crystal  symmetry  case  theory  remark  result
YSc2S3  P-3m1  (11-20) surface, 3.7 Å film  HSE12s  -  calculated band gap 0.0 eV
Ag2ScZn  P4mm, #99  (110) surface plane, 4.7 Å film  PBEsol  -  density of states within about 0.2 eV of the Fermi energy 0.857 states/eV per atom
HTe2V  R3m, #160  -  r2SCAN0  -  calculated maximum gap around the Fermi energy 2.433 eV; calculated HOMO-LUMO energy gap ΔEHL 2.433 eV
AlHf6In3Ti6  Fmm2, #42  -  PBEsol  -  atomic volume 19 Å^3/atom
tantalum disilicide  P3212, #153  substitutional Mo impurity at the Ta site (Mo_Ta), 1 in 9  HSE06  -  density of states within about 0.4 eV of the Fermi energy 0.230 states/eV per atom
AgGaLa4  P4/mcc, #124  -  PBEsol  -  density of states within about 0.4 eV of the Fermi energy 1.274 states/eV per atom
Be3O4Zn  I-42m, #121  (100) surface plane, 4.0 Å film  r2SCAN  doubtful: the cells may differ in a second way, such as a distortion that only some of them made, so their differences needn't come from the stated change  electron affinity (EA) 5.6 eV
Co3FeNi3Pt  P2/m, #10  substitutional Cu impurity at the Co site (Cu_Co) (next to 2 Co, 2 Fe, 6 Ni and 2 Pt), 1 in 12  PBEsol  -  a 5.028 Å; cell length b 3.520 Å; cell length c 5.066 Å; average nearest-neighbor distance at the 12-coordinate dopant site 2.534 Å; change in average atomic volume 0.262 %
Ta2N  P-31m  -  HISS  -  density of states within about 0.4 eV of the Fermi energy 0.266 states/eV per atom
InIr2Mg  Fm-3m, #225  (110) surface plane, 4.5 Å film  HSE06  doubtful: it includes the strain energy of another functional's geometry  specific surface energy 1.7 J m⁻²
Hf3ZrTa2W2Si4  Pm  -  MACE-MPA-0 (machine-learned potential)  -  formation enthalpy -0.7 eV per atom
AlNi4Zn  C2/m, #12  -  HSE06  -  density of states within about 0.2 eV of the Fermi energy 0.404 states/eV per atom
AuBa8N2  C2/m, #12  substitutional Sr impurity at the Ba site (Sr_Ba) (6-fold site), 4.17% Sr  HSEsol  -  density of states within about 0.4 eV of the Fermi energy 0.687 states/eV per atom
Sr2ScZrO6  P21/c  -  PBEsol  -  atomic volume 14 Å^3/atom
BiO6PtRa  P312, #149  -  PBEsol  -  density of states within about 0.4 eV of the Fermi energy 0.623 states/eV per atom
La8P3SbTe4  R-3m, #166  neutral missing Te atom (V_Te) (site 1 of 2), 32-atom cell, from the pure elements  PBEsol  -  energy of formation 3.8 eV
AlCuPt2  P4/mmm, #123  -  HISS  -  density of states within about 0.4 eV of the Fermi energy 0.173 states/eV per atom
GeO8TiZr2  I-4, #82  neutral native Zr interstitial (Zr_i), 24-atom cell  HSE06  doubtful: two programs disagree under PBEsol  calculated maximum gap around the Fermi energy 2.704 eV; maximum local spin moment 0.765 μ_B
Cd3SeTe4Zn2  I-4m2, #119  (100) surface plane, 8.8 Å film  BEEF-vdW  -  electron affinity (EA) 4.2 eV
GeO4Si  P-421m, #113  neutral missing O atom (V_O) (next to 1 Ge and 2 Si), 24-atom cell, from the pure elements  r2SCAN  -  energy of formation 5.6 eV
BrHIY  R3m, #160  atomically thin sheet, 2 layers  TASK  doubtful  E_vac − E_VBM 6.7 eV
As3AuLa2Rh4  P-4m2, #115  neutral missing Rh atom (V_Rh) (site 2 of 3), 30-atom cell, from the pure elements  PBEsol  -  energy of formation 1.4 eV
Cd2HgTe4Zn  Amm2, #38  -  HSE06  -  calculated maximum gap around the Fermi energy 1.098 eV; calculated HOMO-LUMO energy gap ΔEHL 1.098 eV
Mg7Sb  P-6m2, #187  neutral antisite Mg on the Sb sublattice (Mg_Sb), 48-atom cell, Mg-rich  PBEsol  doubtful  energy of formation 0.1 eV